First-principles data

Compound, Symmetry, Case, Theory, Remark, Result
MnRh2SeO8, "P2/m, monoclinic", cell parameters taken from MnRh2TeO8, r²SCAN, -, mean distance to the nearest neighbour 1.932 Å; mean distance from the Se site to its 6 nearest neighbours 1.974 Å
HgMnCl6, "C2/m, monoclinic", -, r²SCAN+rVV10, -, net magnetic moment 0.38 μB per atom
AgBiSiSe4, I-4, on the lattice of AgInSiSe4, r²SCAN-L, -, theoretical smallest direct gap 1.331 eV
Sr6LiMgIn4, "C2/m, monoclinic", -, LDA, -, theoretical band gap 0.00 eV
ordered Ta0.5Nb0.5Pd3, "P-6m2, hexagonal", -, GGA-PBEsol, -, volume 15.0 Å³ per atom
TaCoNi2, "Pmmn, orthorhombic", -, SevenNet-l3i5 (machine-learned potential), without LO-TO splitting, highest zone-center phonon frequency 248 cm⁻¹
ReW2MoSe8, "Imm2, orthorhombic", -, rev-vdW-DF2, -, volume 20.5 Å³ per atom
Ca2IrO4, "I4/mmm, tetragonal", -, BEEF-vdW, without LO-TO splitting, highest zone-center phonon frequency 709 cm⁻¹